Calculated properties

Task: estimate the r²SCAN with spin–orbit coupling result for electrons in ZnSc2Se4 [Fd-3m] (remark: The undoped crystal's own electrons and holes change the coefficient by 10 μV/K or more up to 10¹⁸ per cm³ at 600 K and up to 10¹⁹ at 900 K, and the second set's often at heavier doping and lower temperature too. Those values hang on the gap, and on giving electrons and holes the same relaxation time. r2SCAN usually makes a gap too narrow. HSE06 gives these bands a gap of 0.85 eV).
Answer: thermoelectric power at room temperature and a carrier density of 1e+18 cm⁻³ -308 μV K⁻¹, thermoelectric power at room temperature and a carrier density of 1e+19 cm⁻³ -136 μV K⁻¹ and thermoelectric power at room temperature and a carrier density of 1e+20 cm⁻³ -41 μV K⁻¹

Q: What does r²SCAN with spin–orbit coupling give for p-type conduction in Li2PO2N [Cmc21] (remark: The holes are so heavy that they may hop rather than move in bands, which the calculation assumes)?
A: The thermoelectric power at room temperature and a carrier density of 1e+18 cm⁻³ is 825 μV K⁻¹, the thermoelectric power at room temperature and a carrier density of 1e+19 cm⁻³ is 626 μV K⁻¹, the thermoelectric power at room temperature and a carrier density of 1e+20 cm⁻³ is 429 μV K⁻¹ and the thermoelectric power at room temperature and a carrier density of 1e+21 cm⁻³ is 238 μV K⁻¹.

Q: What does r²SCAN with spin–orbit coupling give for electrons in MgZnSe2 [I-42d]?
A: The thermoelectric power at room temperature and a carrier density of 1e+18 cm⁻³ is -275 μV K⁻¹, the thermoelectric power at room temperature and a carrier density of 1e+19 cm⁻³ is -108 μV K⁻¹ and the thermoelectric power at room temperature and a carrier density of 1e+20 cm⁻³ is -28 μV K⁻¹.

Q: What does HSE06 with spin–orbit coupling give for p-type conduction in Sr3Cu2Sc2O5S2 [I4/mmm]?
A: The thermoelectric power at room temperature and a carrier density of 1e+18 cm⁻³ is 620 μV K⁻¹, the thermoelectric power at room temperature and a carrier density of 1e+19 cm⁻³ is 422 μV K⁻¹, the thermoelectric power at room temperature and a carrier density of 1e+20 cm⁻³ is 225 μV K⁻¹ and the thermoelectric power at room temperature and a carrier density of 1e+21 cm⁻³ is 50 μV K⁻¹.

Q: What does HSE06 with spin–orbit coupling give for electrons in AlV3O9 [C2/c] (remark: The electrons are so heavy that they may hop rather than move in bands, which the calculation assumes)?
A: The thermoelectric power at room temperature and a carrier density of 1e+18 cm⁻³ is -683 μV K⁻¹, the thermoelectric power at room temperature and a carrier density of 1e+19 cm⁻³ is -485 μV K⁻¹, the thermoelectric power at room temperature and a carrier density of 1e+20 cm⁻³ is -289 μV K⁻¹ and the thermoelectric power at room temperature and a carrier density of 1e+21 cm⁻³ is -108 μV K⁻¹.

Task: estimate the r²SCAN with spin–orbit coupling result for conduction electrons in SiTe [Cmc21] (remark: The undoped crystal's own electrons and holes change the coefficient by 10 μV/K or more up to 10¹⁸ per cm³ at 600 K and up to 10¹⁹ at 900 K, and the second set's often at heavier doping and lower temperature too. Those values hang on the gap, and on giving electrons and holes the same relaxation time. r2SCAN usually makes a gap too narrow. HSE06 gives these bands a gap of 0.91 eV).
Answer: thermoelectric power at room temperature and a carrier density of 1e+18 cm⁻³ -420 μV K⁻¹, thermoelectric power at room temperature and a carrier density of 1e+19 cm⁻³ -228 μV K⁻¹, thermoelectric power at room temperature and a carrier density of 1e+20 cm⁻³ -76 μV K⁻¹ and thermoelectric power at room temperature and a carrier density of 1e+21 cm⁻³ -30 μV K⁻¹

Task: estimate the HSE06 with spin–orbit coupling result for conduction electrons in Se2S [P21].
Answer: thermoelectric power at room temperature and a carrier density of 1e+18 cm⁻³ -527 μV K⁻¹, thermoelectric power at room temperature and a carrier density of 1e+19 cm⁻³ -340 μV K⁻¹, thermoelectric power at room temperature and a carrier density of 1e+20 cm⁻³ -197 μV K⁻¹ and thermoelectric power at room temperature and a carrier density of 1e+21 cm⁻³ -82 μV K⁻¹

Q: What does r²SCAN with spin–orbit coupling give for holes in NaPF6 [Fm-3m] (remark: The holes are so heavy that they may hop rather than move in bands, which the calculation assumes)?
A: The thermoelectric power at room temperature and a carrier density of 1e+18 cm⁻³ is 860 μV K⁻¹, the thermoelectric power at room temperature and a carrier density of 1e+19 cm⁻³ is 662 μV K⁻¹, the thermoelectric power at room temperature and a carrier density of 1e+20 cm⁻³ is 463 μV K⁻¹ and the thermoelectric power at room temperature and a carrier density of 1e+21 cm⁻³ is 264 μV K⁻¹.